Simulation summary

ωB97M-V//ωB97X-D3(BJ) predicts that gas-phase ligand exchange between Mo(CH3)2Cl2 and Al(CH3)3 to form Mo(CH3)3Cl and Al(CH3)2Cl (remark: not checked against measurements) has a molar reaction enthalpy ΔrH at T = 298 K of -27.4 kJ/mol, a ΔG_rxn (100 °C, 1 bar) of -28.8 kJ/mol, a ΔG_rxn (200 °C, 1 bar) of -29.6 kJ/mol, a ΔG_rxn (300 °C, 1 bar) of -30.5 kJ/mol and a ΔG_rxn (400 °C, 1 bar) of -31.5 kJ/mol.

RPBE+D4 gives Nb at the Mo(110)/bilayer graphene coincidence interface (1.12 nm² per solute atom, 16:22 coincidence of surface unit cells, 6.2° in-plane rotation, strain in graphene of -0.1% and -2.6%) (remark: the same calculation in r2SCAN missed its lab check; an idealized interface, with no sites tried inside the graphene; its dispersion energy is unsure; its electronic state is unsure) an effect of solute on work of separation, per solute atom, Rice-Wang (positive = cohesion-enhancing, negative = embrittling), Mo-side fracture surface carrying the solute of -0.39 eV.

harmonic transition-state theory on r2SCAN+rVV10//rev-vdW-DF2 predicts that the reaction Al(CH3CH(CH2)CH3)2(Me-amd)* → Al(CH3CH(CH2)CH3)2* + Me-amd* on Al/Cu-terminated θ-CuAl2(101) (Me-amd: N,N'-dimethylacetamidinate) (remark: the same calculation in rev-vdW-DF2 missed its lab check on barriers) has a log10(kf/s⁻¹) at 200 °C of 10.5, a log10(kf/s⁻¹) at 300 °C of 11.1, a log10(kf/s⁻¹) at 400 °C of 11.5, a log10 of the backward rate constant in site⁻¹ s⁻¹ at 300 °C and unit coverages of 10.7 and a log₁₀ of the surface reaction probability per collision from the gas phase at 300 °C of 0.0.

RPBE predicts that one adsorbed manganese atom at a step with a triangular microfacet (B type) on the (0001) surface of hafnium (remark: the same calculation in r2SCAN+rVV10 missed its lab check on metal adatoms; functionals disagree on its spin) has an E_ads(step foot) relative to the gas-phase atom (negative = exothermic) of -3.139 eV.

PBE0-D3(BJ)/SMD//B3LYP-D4 predicts that the H3O⁺-promoted hydrolysis of the Si–N bond of the Si3N4 model cluster SiF3-NHSiF3 in water (3 additional explicit H₂O, etchant at 1 mol L⁻¹, associative reaction path) (remark: this method missed its lab check; in ωB97M-V/SMD it lies below a neighboring minimum, so is no barrier from that side; probably too high, as the hydronium must stay beside the bond) has a G_rel of the 2nd TS (H transfer, 25 °C, reference: reactants at infinite separation) of 37.5 kJ/mol.

LAK ΔSCF on r2SCAN geometries predicts that an O atom (neighbours Zn at 1.92 Å (which has 3 O), Zn at 1.99 Å (3 O), Zn at 2.01 Å (4 O), Zn at 2.09 Å (4 O); 2.86 Å from the defect) at an O vacancy holding one H (charge -1; as H on metal; the missing O was bonded to 1 Ga and 2 Zn; nearest metals Ga at 1.8 Å, Zn at 1.9 Å, Zn at 2.5 Å, Ga at 2.9 Å and Zn at 3.4 Å) in a-In–Ga–Zn–O with cation ratio In:Ga:Zn = 1:3:6 (remark: not checked against measurements; a learned potential made the glass; it may ionize in a larger cell; metals trap two of the electrons, and in HSE06 such forms are almost never as stable as charge +1; without the cell's charged background, about 0.2 eV higher per unit of positive charge) has an EB(O 1s) − ⟨EB(O 1s, defect-free film)⟩ of -0.04 eV.

RPBE on rescaled rev-vdW-DF2 geometries gives a layer of atomic F on the Al/Ni-terminated NiAl(110) surface (5.7 F atoms/nm²) (remark: the same calculation in rev-vdW-DF2 missed its lab check on pure metals) a mean adsorption energy per adsorbed F atom with respect to gaseous HF minus 0.5 H2, negative = exothermic of -0.83 eV.

RPBE on r2SCAN geometries gives the recoil ejection of TiO from the surface of O-substituted TiN(100) (2.8 O per nm² on N sites), initially bare (Ti at z_top − 0.22 Å (z_top = highest atom), TiO kicked as one unit along the outward normal with its shared ligands, bonded to the surface via 3 Ti-N, 1 Ti-O and 4 O-Ti, A = 0.71 nm², T = 0 K) (remark: not checked against measurements) an energy to remove a neutral TiO fragment to infinity without any relaxation of 10.20 eV.

HISS gives interstitial C near the interface of Al2O3 on 4H-SiC(0001) (1.1 Å into the amorphous Al2O3 from interface 1, the Si face, (0001), of 4H-SiC against Al2O3, bonded to 1 Al + 2 O at charge +2, bonded to 3 Al + 1 O at charge -2) (remark: one site in one model; includes a wider rearrangement of the stack; the defect moves or rebonds away from this site; not converged with the cell's size; its depth differs with its charge; the same calculation in HSE06 missed its lab check) an effective U for charge state -1 of -0.83 eV.

rev-vdW-DF2 gives gaseous Mn(C4H11NO)(acac)2 (C4H11NO has SMILES CN(C)CCO) (from the crystal structure (P-1, Z = 2, primitive cell)) a total dipole moment of 2.41 D, a lowest normal-mode frequency (harmonic) of 14 cm^-1, a ⟨Mn–O⟩ of 2.174 Å and a ⟨Mn–N⟩ of 2.354 Å.

transition-state theory with Eckart tunneling on r2SCAN-D4//ωB97X-D3(BJ) gives the gas-phase protolysis SiH3N(CH3)2 + CH3CH2OH → SiH3OCH2CH3 + HN(CH3)2 (remark: the same calculation in ωB97M-V missed its lab check on rates) a log10 rate constant (cm3 molecule-1 s-1, 100 °C, high-P limit) of -21.0, a log10 rate constant (cm3 molecule-1 s-1, 200 °C, high-P limit) of -19.9, a log10 rate constant (cm3 molecule-1 s-1, 300 °C, high-P limit) of -19.1 and a log10 rate constant (cm3 molecule-1 s-1, 400 °C, high-P limit) of -18.5.

r2SCAN molecular dynamics gives the recoil ejection of SiCl from the surface of H-capped Si0.5Ge0.5(100)-(2×1) surface (one H per dimer atom) in which 4.9 H per nm² have been exchanged for Cl (T = 0 K, supercell area 1.22 nm², outward normal recoil of the whole SiCl species, with its Si atom 2.03 Å deeper than the topmost atom and 3 Si–Ge bonds to the surface) (remark: not checked against measurements; a weaker kick sends it skimming sideways, and might free it in the end; the threshold for a recoil of one of its atoms alone could be quite different) a recoil energy threshold of 7.66 eV and a ratio of threshold recoil energy to frozen-atom removal energy of 1.32.